Relaxed structures from a DFT study of these cases:
- interstitial He in Mo3Al (Pm-3n)
- a neutral Al vacancy in Mo3Al (Pm-3n)
- He trapped at a vacancy of Al in Mo3Al (Pm-3n)
- a neutral Mo vacancy in Mo3Al (Pm-3n)
- He trapped at a vacancy of Mo in Mo3Al (Pm-3n)
- He migration by the interstitial mechanism in Mo3Al (Pm-3n)

They can include metastable forms, forms that only their symmetry keeps from distorting, and reference structures, such as a clean host or a free molecule. Many lattices were held, and may come from another functional. Learned potentials proposed many of the starting structures, and made any amorphous part.

A supercell (32 Al, 1 He and 96 Mo atoms), relaxed in r2SCAN:
129
Lattice="9.9002 0 9.9002 0 9.9002 9.9002 -9.9002 -9.9002 0" pbc="T T T"
Al -4.95 -4.95 -0.001
Al -7.352 -7.352 2.402
Mo 1.236 -0.109 2.366
Mo -3.71 -4.95 2.476
Mo -6.183 -4.927 2.475
Al -2.474 -2.479 2.472
Mo -1.247 -0.002 2.47
Mo -4.93 -7.418 3.708
Mo -4.951 -2.475 3.712
Mo -0.008 -2.495 3.716
He 1.237 1.236 3.712
Mo -0.106 2.581 3.712
Mo -7.42 -3.709 4.948
Mo -2.475 -3.716 4.949
Mo -2.499 -1.243 4.949
Mo -7.424 -6.179 4.954
Mo -2.475 -6.187 4.95
Al -4.947 -4.951 4.952
Mo 2.48 -1.247 4.954
Al -0.075 -0.075 5.023
Mo -2.494 1.234 4.957
Mo 2.583 1.238 5.058
Mo -4.953 -7.43 6.188
Mo -4.953 -2.476 6.187
Mo 0.001 -2.498 6.193
Mo -0.004 2.481 6.196
Al -2.475 -7.425 7.422
Mo -1.238 -4.952 7.425
Mo 1.237 -4.951 7.424
Mo -6.187 -4.946 7.425
Mo -3.712 -4.949 7.428
Al -7.425 -2.472 7.424
Al -2.476 -2.475 7.426
Al 2.477 -2.475 7.429
Mo -6.188 0.001 7.423
Mo -3.716 0 7.425
Mo -1.243 0.002 7.447
Mo 1.234 -0.008 7.443
Mo 3.714 0.005 7.423
Mo 6.189 -0.001 7.431
Al -2.479 2.478 7.425
Mo -1.239 4.951 7.427
Mo 1.237 4.955 7.431
Al 2.474 2.49 7.455
Mo 0.003 -7.42 8.659
Mo -4.949 -2.478 8.661
Mo 0 -2.475 8.666
Mo 4.952 -2.476 8.664
Mo -4.951 2.474 8.659
Mo -0.005 2.472 8.666
Mo 4.956 2.474 8.664
Mo 0 7.418 8.661
Mo -2.476 -6.186 9.898
Mo 2.473 -6.183 9.878
Al -0.003 -4.947 9.9
Mo -2.478 -3.712 9.899
Mo 2.474 -3.709 9.9
Mo -7.431 -1.24 9.902
Mo -2.478 -1.237 9.903
Mo 2.474 -1.238 9.902
Mo 7.421 -1.239 9.9
Al -4.951 -0.002 9.895
Al 0 0 9.912
Al 4.947 0 9.9
Mo -7.418 1.241 9.882
Mo -2.474 1.238 9.9
Mo 2.473 1.237 9.904
Mo 7.419 1.237 9.894
Mo -2.474 3.713 9.899
Mo 2.474 3.713 9.907
Al -0.001 4.949 9.903
Al 4.949 4.949 9.9
Mo -2.476 6.187 9.897
Mo 2.475 6.186 9.894
Mo -0.006 -7.422 11.128
Mo -4.948 -2.475 11.135
Mo 0 -2.474 11.136
Mo 4.951 -2.473 11.138
Mo -4.928 2.474 11.132
Mo 0 2.476 11.138
Mo 4.942 2.475 11.136
Mo 0.004 7.427 11.136
Mo -1.24 -4.951 12.379
Mo 1.24 -4.931 12.367
Al -2.472 -2.474 12.375
Al 2.475 -2.463 12.376
Mo -6.178 -0.005 12.37
Mo -3.709 0.003 12.37
Mo -1.237 0 12.376
Mo 1.237 0.002 12.377
Mo 3.712 0.002 12.374
Mo 6.183 -0.006 12.377
Al -2.464 2.475 12.376
Al 2.472 2.473 12.377
Al 7.394 2.474 12.36
Mo -1.239 4.949 12.375
Mo 1.236 4.945 12.376
Mo 3.713 4.943 12.375
Mo 6.185 4.956 12.375
Al 2.49 7.395 12.376
Mo 0.001 -2.471 13.612
Mo 0.002 2.472 13.612
Mo 4.945 2.473 13.613
Mo 4.956 7.419 13.612
Mo -2.468 -1.239 14.85
Al -4.92 -0.015 14.849
Al 0.002 0.002 14.848
Al 4.938 0 14.849
Mo -2.471 1.238 14.848
Mo 2.473 1.238 14.848
Mo 2.475 3.711 14.849
Mo 7.426 3.714 14.846
Al 0 4.938 14.849
Al 4.948 4.947 14.85
Al 0 -4.92 14.865
Mo 2.473 -1.237 14.851
Mo 2.472 6.184 14.855
Mo 7.419 6.189 14.85
Mo -0.001 -2.468 16.089
Mo -0.002 2.475 16.087
Mo 4.949 2.474 16.088
Mo 4.949 7.423 16.09
Mo -1.239 0 17.317
Mo 1.237 0.001 17.321
Al 2.475 2.475 17.314
Mo 3.712 4.952 17.322
Mo 6.186 4.952 17.325
Al 7.426 7.426 17.324
Al -0.016 0.001 19.77

A supercell (32 Al, 1 He and 96 Mo atoms), relaxed in r2SCAN:
129
Lattice="9.9002 0 9.9002 0 9.9002 9.9002 -9.9002 -9.9002 0" pbc="T T T"
He -8.198 -7.433 0.984
Mo -6.195 -4.965 2.464
Mo -3.715 -4.954 2.475
Al -2.477 -2.482 2.473
Mo -1.25 -0.006 2.473
Mo 1.23 -0.004 2.486
Al -7.325 -7.427 2.713
Mo -4.904 -7.429 3.726
Mo -4.952 -2.483 3.709
Mo -0.002 -2.473 3.709
Mo -0.012 2.471 3.711
Mo -2.472 -6.19 4.95
Al -4.951 -4.955 4.948
Al -0.004 -4.947 4.943
Mo -7.429 -3.717 4.947
Mo -2.477 -3.716 4.949
Mo -2.479 -1.242 4.948
Mo 2.472 -1.24 4.948
Mo -7.425 -6.182 5.013
Al -0.007 0 4.953
Mo -2.481 1.232 4.954
Mo 2.475 1.225 5.011
Al -0.007 4.943 4.952
Mo -4.952 -7.429 6.196
Mo -4.952 -2.483 6.184
Mo -0.002 -2.474 6.184
Mo 0.001 2.472 6.188
Al -2.483 -7.43 7.427
Mo -6.188 -4.954 7.429
Mo -3.716 -4.954 7.424
Mo -1.241 -4.952 7.42
Mo 1.233 -4.944 7.408
Al -7.426 -2.484 7.416
Al -2.476 -2.479 7.424
Al 2.476 -2.474 7.416
Mo -6.184 -0.007 7.416
Mo -3.712 -0.006 7.417
Mo -1.238 -0.003 7.426
Mo 1.235 -0.005 7.429
Mo 3.712 -0.003 7.429
Mo 6.185 -0.005 7.422
Al -2.474 2.472 7.425
Mo -1.238 4.949 7.425
Mo 1.235 4.947 7.429
Al 2.47 2.471 7.461
Mo -0.013 -7.428 8.634
Mo -4.95 -2.483 8.658
Mo 0.002 -2.479 8.66
Mo 4.951 -2.474 8.659
Mo -4.942 2.472 8.652
Mo -0.006 2.471 8.665
Mo 4.947 2.471 8.667
Mo 0 7.422 8.659
Mo 2.526 -6.111 9.778
Mo -7.373 1.152 9.778
Mo -2.487 -6.189 9.902
Al 0.001 -4.954 9.895
Mo -2.478 -3.718 9.9
Mo 2.483 -3.692 9.885
Mo -7.418 -1.265 9.886
Mo -2.471 -1.243 9.9
Mo 2.473 -1.231 9.898
Mo 7.422 -1.24 9.899
Al -9.897 -0.003 9.894
Al -4.93 -0.01 9.893
Al -0.003 -0.004 9.9
Al 4.946 -0.003 9.9
Mo -2.476 1.233 9.896
Mo 2.47 1.232 9.906
Mo 7.414 1.231 9.901
Mo -2.475 3.711 9.898
Mo 2.47 3.71 9.909
Al -0.002 4.947 9.9
Al 4.946 4.946 9.9
Al -4.93 4.953 9.894
Mo -2.471 6.186 9.897
Mo 2.475 6.174 9.897
Mo -0.174 -7.43 11.142
Mo -4.951 -2.479 11.135
Mo -0.003 -2.48 11.134
Mo 4.95 -2.478 11.135
Mo -4.952 2.472 11.135
Mo -0.001 2.472 11.135
Mo 4.936 2.472 11.137
Mo -0.003 7.424 11.133
Mo -1.25 -4.951 12.373
Mo 1.231 -4.953 12.386
Al -2.477 -2.476 12.375
Al 2.474 -2.48 12.371
Mo -6.196 0.008 12.364
Mo -3.716 -0.004 12.375
Mo -1.242 -0.006 12.373
Mo 1.234 -0.006 12.373
Mo 3.706 -0.005 12.374
Mo 6.18 -0.011 12.375
Al -2.47 2.471 12.367
Al 2.467 2.471 12.381
Al 7.37 2.471 12.399
Mo -1.242 4.949 12.373
Mo 1.234 4.949 12.374
Mo 3.705 4.949 12.374
Mo 6.179 4.953 12.376
Al 2.473 7.423 12.371
Mo -0.001 -2.486 13.609
Mo -0.005 2.472 13.605
Mo 4.935 2.471 13.614
Mo 4.947 7.425 13.609
Mo 2.47 -1.248 14.844
Al -0.003 -0.009 14.842
Al 4.945 -0.007 14.844
Mo 2.47 1.228 14.846
Mo 2.468 3.715 14.847
Al 4.945 4.949 14.844
Mo 2.471 6.191 14.844
Mo 7.421 6.185 14.849
Al 4.949 9.897 14.848
Mo -2.477 -1.241 14.851
Mo -2.472 1.232 14.85
Mo 7.419 3.712 14.855
Mo -0.004 -2.483 16.085
Mo -0.01 2.471 16.07
Mo 4.951 2.472 16.079
Mo 4.949 7.426 16.084
Mo -1.241 -0.006 17.32
Mo 1.233 -0.014 17.308
Al 2.473 2.471 17.281
Mo 3.716 4.951 17.317
Mo 6.188 4.951 17.318
Al 7.424 7.422 17.324

A supercell (31 Al, 1 He and 96 Mo atoms), relaxed in r2SCAN:
128
Lattice="9.9002 0 9.9002 0 9.9002 9.9002 -9.9002 -9.9002 0" pbc="T T T"
Al -4.95 -4.95 0
He -0.004 -0.001 0.002
Al -7.428 -7.428 2.473
Mo -6.188 -4.951 2.475
Mo -3.713 -4.95 2.475
Al -2.474 -2.473 2.473
Mo -1.23 -0.001 2.464
Mo 1.228 -0.001 2.463
Mo -4.951 -7.425 3.713
Mo -4.95 -2.476 3.713
Mo 0 -2.483 3.707
Mo 0 2.482 3.708
Mo -7.425 -6.188 4.95
Mo -2.476 -3.713 4.949
Al 0 0 4.928
Mo -2.476 -6.188 4.951
Al -4.95 -4.95 4.95
Al 0 -4.95 4.95
Mo -7.425 -3.713 4.951
Mo -2.477 -1.237 4.952
Mo 2.476 -1.237 4.952
Al -4.95 0 4.95
Al 4.95 0 4.95
Mo -2.476 1.237 4.952
Mo 2.477 1.237 4.951
Al 0 4.95 4.95
Mo -4.95 -7.425 6.188
Mo -4.952 -2.475 6.188
Mo 0 -2.47 6.186
Mo 0 2.47 6.185
Al -2.473 -7.428 7.428
Mo -3.713 -4.952 7.425
Mo -6.188 -4.949 7.425
Mo -1.238 -4.949 7.423
Mo 1.236 -4.949 7.424
Al -7.428 -2.473 7.427
Al -2.476 -2.476 7.425
Al 2.476 -2.475 7.425
Mo -6.194 0 7.418
Mo -3.715 0 7.431
Mo -1.237 0 7.423
Mo 1.236 0 7.423
Mo 3.715 0 7.43
Mo 6.193 0 7.418
Al -2.475 2.476 7.425
Al 2.475 2.475 7.425
Mo -1.237 4.949 7.424
Mo 1.236 4.948 7.425
Mo -0.001 -7.437 8.671
Mo -4.949 -2.477 8.663
Mo 0 -2.478 8.664
Mo 4.949 -2.477 8.664
Mo -4.949 2.476 8.664
Mo 0 2.478 8.665
Mo 4.949 2.476 8.664
Mo 0.001 7.437 8.671
Mo -2.483 -6.193 9.9
Mo 2.482 -6.193 9.901
Al 0 -4.973 9.9
Mo -2.47 -3.715 9.9
Mo 2.47 -3.715 9.9
Mo -7.437 -1.23 9.9
Mo -2.478 -1.236 9.901
Mo 2.477 -1.236 9.901
Mo 7.436 -1.229 9.901
Al -4.974 0.001 9.901
Al 0 0 9.901
Al 4.973 0 9.9
Mo -7.439 1.229 9.9
Mo -2.478 1.236 9.9
Mo 2.478 1.236 9.9
Mo 7.437 1.229 9.9
Mo -2.471 3.715 9.9
Mo 2.47 3.715 9.901
Al 0 4.974 9.9
Al 4.95 4.95 9.9
Mo -2.483 6.193 9.9
Mo 2.482 6.193 9.9
Mo -0.001 -7.437 11.129
Mo -4.949 -2.476 11.137
Mo 0 -2.478 11.137
Mo 4.948 -2.476 11.137
Mo -4.95 2.477 11.137
Mo 0 2.478 11.137
Mo 4.949 2.477 11.138
Mo 0.001 7.438 11.131
Mo -1.237 -4.948 12.377
Mo 1.236 -4.949 12.377
Al -2.476 -2.476 12.376
Al 2.475 -2.476 12.376
Mo -6.194 0 12.383
Mo -3.715 0 12.371
Mo -1.236 0 12.378
Mo 1.236 0 12.379
Mo 3.714 0 12.37
Mo 6.193 0 12.383
Al -2.476 2.475 12.376
Al 2.476 2.476 12.376
Al 7.428 2.473 12.373
Mo -1.237 4.949 12.376
Mo 1.237 4.949 12.377
Mo 6.188 4.949 12.376
Mo 3.712 4.952 12.376
Al 2.473 7.428 12.373
Mo 0 -2.47 13.615
Mo 0 2.47 13.615
Mo 4.951 2.475 13.613
Mo 4.95 7.425 13.613
Mo -2.477 -1.237 14.85
Mo 2.476 -1.237 14.849
Mo -2.476 1.237 14.849
Mo 2.477 1.237 14.849
Mo 2.475 6.188 14.85
Al 0 -0.001 14.874
Mo 2.475 3.713 14.852
Mo 7.425 3.713 14.85
Al 4.95 4.95 14.851
Mo 7.425 6.188 14.851
Mo 0 -2.483 16.094
Mo 0 2.482 16.093
Mo 4.949 2.476 16.088
Mo 4.95 7.425 16.088
Mo -1.23 0 17.338
Mo 1.23 0 17.338
Al 2.473 2.473 17.328
Mo 3.712 4.95 17.325
Mo 6.187 4.951 17.326
Al 7.427 7.427 17.328

A supercell (32 Al, 1 He and 95 Mo atoms), relaxed in r2SCAN:
128
Lattice="9.9002 0 9.9002 0 9.9002 9.9002 -9.9002 -9.9002 0" pbc="T T T"
Al -7.47 -7.455 2.475
Mo -6.198 -4.96 2.475
Mo -3.719 -4.952 2.476
Al -2.482 -2.467 2.475
Mo -1.179 -0.003 2.475
He 1.232 0.002 2.475
Mo -4.974 -7.418 3.712
Mo -4.946 -2.47 3.712
Mo -0.041 -2.52 3.712
Mo -0.039 2.522 3.712
Mo -7.432 -6.188 4.943
Mo -2.481 -3.714 4.948
Al -4.934 0 4.942
Al 0.04 0.001 4.923
Mo -2.479 -6.188 4.95
Al -0.003 -4.956 4.951
Al -4.955 -4.95 4.952
Mo -7.428 -3.714 4.951
Mo -2.457 -1.236 4.958
Mo 2.51 -1.237 4.995
Mo -2.456 1.236 4.957
Mo 2.511 1.238 4.997
Mo -4.949 -7.426 6.189
Mo -4.95 -2.474 6.187
Mo 0 -2.467 6.186
Mo 0.001 2.468 6.187
Al -2.476 -7.426 7.426
Mo -6.19 -4.951 7.426
Mo -3.716 -4.951 7.426
Mo -1.24 -4.951 7.425
Mo 1.235 -4.95 7.425
Al -7.427 -2.477 7.419
Al -2.475 -2.476 7.426
Al 2.473 -2.476 7.431
Mo -6.186 0.001 7.414
Mo -3.712 0 7.425
Mo -1.232 0.001 7.415
Mo 1.236 0 7.434
Mo 3.715 0.001 7.436
Mo 6.189 -0.001 7.427
Al -2.475 2.476 7.426
Al 2.473 2.477 7.432
Mo 1.235 4.95 7.426
Mo -1.239 4.95 7.426
Mo 0.001 -7.432 8.664
Mo -4.948 -2.472 8.661
Mo -0.001 -2.475 8.661
Mo 4.95 -2.475 8.664
Mo -4.949 2.473 8.663
Mo -0.003 2.475 8.662
Mo 4.95 2.474 8.664
Mo 0.001 7.432 8.664
Mo -2.481 -6.187 9.903
Mo 2.469 -6.188 9.907
Al 4.946 -4.95 9.901
Al -0.004 -4.943 9.899
Mo -2.479 -3.712 9.902
Mo 2.473 -3.713 9.9
Mo -7.391 -1.237 9.854
Mo -2.485 -1.238 9.905
Mo 2.476 -1.235 9.905
Mo 7.444 -1.236 9.894
Al -9.86 0 9.929
Al -4.95 0.001 9.909
Al -0.007 0 9.902
Al 4.968 -0.001 9.908
Mo -7.391 1.237 9.853
Mo -2.484 1.237 9.906
Mo 2.477 1.236 9.906
Mo 7.443 1.237 9.894
Mo -2.48 3.712 9.902
Mo 2.473 3.713 9.9
Al -0.003 4.944 9.899
Al 4.945 4.95 9.899
Mo -2.481 6.187 9.901
Mo 2.469 6.188 9.907
Mo -0.039 -7.378 11.138
Mo -4.974 -2.482 11.139
Mo -0.006 -2.469 11.14
Mo 4.953 -2.47 11.138
Mo -4.973 2.482 11.139
Mo -0.007 2.47 11.139
Mo 4.954 2.47 11.138
Mo -0.041 7.379 11.137
Mo -1.244 -4.938 12.375
Mo 1.232 -4.943 12.376
Al -2.496 -2.467 12.376
Al 2.476 -2.475 12.376
Mo -6.251 -0.001 12.378
Mo -3.77 0 12.375
Mo -1.247 0 12.376
Mo 1.235 -0.001 12.376
Mo 3.718 -0.001 12.375
Mo 6.24 0.001 12.376
Al -2.497 2.468 12.377
Al 2.477 2.474 12.375
Al 7.42 2.466 12.375
Mo -1.244 4.939 12.375
Mo 1.233 4.941 12.375
Mo 3.702 4.961 12.374
Mo 6.182 4.951 12.376
Al 2.429 7.453 12.374
Mo -0.006 -2.471 13.611
Mo -0.005 2.47 13.611
Mo 4.955 2.47 13.614
Mo 4.927 7.417 13.612
Mo -2.484 -1.237 14.846
Mo 2.476 -1.236 14.847
Al -4.948 0.001 14.842
Mo -2.483 1.237 14.846
Mo 2.476 1.236 14.845
Mo 7.418 3.714 14.848
Mo 2.47 6.189 14.842
Mo 7.42 6.188 14.849
Al -0.006 0 14.85
Mo 2.471 3.714 14.85
Al 4.945 4.95 14.852
Al 9.897 4.957 14.853
Mo -0.002 -2.475 16.089
Mo -0.003 2.476 16.089
Mo 4.95 2.474 16.087
Mo 4.951 7.428 16.09
Mo -1.232 0 17.335
Mo 1.238 0 17.319
Al 2.474 2.477 17.319
Mo 6.186 4.95 17.326
Mo 3.711 4.951 17.326
Al 7.425 7.424 17.325
